A surface Mo atom (bonded to 10 Mo, and to C of the adsorbate; level with the adsorbate-free surface's top heavy atom) beside intact adsorbed 1,2,4-triazole on clean (110) surface of molybdenum (surface concentration Γ = 0.89 nm⁻²) was studied in r2SCAN on r2SCAN+rVV10 geometries, where its Bader charge on Mo in the ground state equals 0.12 e and its Q_Bader of Mo (final state, incl. core-hole charge) equals -0.33 e.